Calculated properties

Task: estimate the r2SCAN result for Ga at a Σ17(530)[001] STGB of bcc Mo (solute at the most compressed Mo site of the GB, 1 atom per 0.87 nm²) (remark: this method missed its lab check).
Answer: segregation energy relative to a substitutional site in bulk Mo (negative = favorable segregation) -0.26 eV